Computed values

According to r2SCAN+rVV10, BeC4O4·4H2O (Cmcm) has an effective electron mass in the a direction of 0.97 m_e and an electron effective mass along b of 1.5 m_e.